Simulation summary

Task: estimate the r2SCAN result for HgGa2Se2 (space group C2/m, monoclinic).
Answer: volume 28 Å³/atom

Task: estimate the PBEsol result for Pt substituting for Ni in Ru2NiB2 (space group P4/mbm) (1 in 8).
Answer: density of states within about 0.4 eV of the Fermi level 0.635 states/eV per atom

Q: What does HSE06 give for a neutral missing magnesium atom (8-fold site) in Mg4Au3Ga (space group P4/mmm, tetragonal) (32-atom simulation cell, with respect to the elemental phases) (remark: doubtful: it includes the strain energy of another functional's geometry)?
A: The formation energy is 1.6 eV.

Q: What does HSE12 give for the (10-11) surface of Ta12Cr (space group R-3m) (13.8 Å film)?
A: The density of states within about 0.2 eV of the Fermi level is 0.463 states/eV per atom.

Task: estimate the HSE06 result for Pt substituting for Pd in Cs2PdSb2 (space group C2/c) (1 in 6).
Answer: theoretical widest gap near the Fermi level 1.270 eV and theoretical gap between filled and empty levels 1.270 eV

Q: What does SevenNet-0 (machine-learned potential) give for Mg2Au9 (space group C2/m, monoclinic)?
A: The volume is 18 Å³/atom.

Task: estimate the r²SCAN+D3(BJ)-ATM result for gallium-site beryllium (site 2 of 2) in monoclinic Ga2S3 (substitution level 1/12) (remark: doubtful).
Answer: net spin moment of the cell 0.345 μB and largest spin moment on one atom 0.117 μB

Q: What does r²SCAN+rVV10 give for RuI3 (space group P-31m, trigonal)?
A: The lattice constant a is 6.806 Å and the lattice constant c is 6.467 Å.

Q: What does PBEsol give for the (100) surface of Hf2MoZn2 (space group Cmmm) (7.3 Å film) (remark: doubtful)?
A: The density of states within about 0.2 eV of the Fermi level is 1.154 states/eV per atom.

Q: What does WC give for magnesium-site lithium (next to 12 Mg) in Mg14YMn (space group P-6m2, hexagonal) (substitution level 1/42)?
A: The density of states within about 0.4 eV of the Fermi level is 0.550 states/eV per atom, the spin polarisation near the Fermi level is -17.12 %, the net spin moment of the cell is 13.07 μB and the largest spin moment on one atom is 4.092 μB.

Task: estimate the PBEsol result for tantalum-site tungsten in A15 Ta3Au (substitution level 1/24).
Answer: substitution energy 0.5 eV

Q: What does optPBE-vdW give for cobalt-site palladium (site 3 of 3) in TaCo3 (space group I4/mmm, tetragonal) (substitution level 1/24)?
A: The spin polarisation near the Fermi level is -23.39 % and the largest spin moment on one atom is 0.735 μB.

Q: What does r2SCAN give for In substituting for Ag in Ba3Pd7Ag2 (space group C2/m) (1 in 6)?
A: The density of states within about 0.4 eV of the Fermi level is 0.287 states/eV per atom.

Task: estimate the rVV10 result for NpO2F2 (space group R-3m, rhombohedral).
Answer: largest spin moment on one atom 0.785 μB

Q: What does HSE06 give for neutral boron in an interstitial position in MgPd7Sb2As2 (space group C2/m, monoclinic) (48-atom simulation cell, with respect to the elemental phases) (remark: doubtful: it includes the strain energy of another functional's geometry)?
A: The formation energy is 0.6 eV.

Q: What does PBEsol give for Mn2Ni3Ge (space group R-3m, rhombohedral)?
A: The density of states within about 0.4 eV of the Fermi level is 0.687 states/eV per atom, the spin polarisation near the Fermi level is -20.78 % and the largest spin moment on one atom is 3.586 μB.